DFT results

DFT-r2SCAN run on Hf0.5Ta0.5Al3 in I4/mmm, statistically disordered mixed crystal finished: formation energy from the elements = -0.40 eV atom⁻¹